Simulation summary

Ta (space group No. 223) by r²SCAN => density 16.24 g/cm³, formation energy ΔE_cp relative to the most competing phases 26 meV per atom, cohesive energy (E_coh) 7.94 eV/atom, N(E_F) 0.48 per eV per atom; vs expt.: Ta (Im-3m): density 16.6 g/cm³ (bulk), cohesive energy 186.8 kcal/mol (298 K)
Ge2SeS3 (space group No. 137) by an optimally tuned hybrid with spin-orbit coupling => calculated band gap E_g 2.75 eV
Pd5AuSn2 (space group No. 123) by PBEsol => bulk elastic modulus 175 GPa
Nd2Ni2In (space group I41/amd), (001) surface by r²SCAN => non-dissociative N2 adsorption energy with the r2SCAN functional -1.39 eV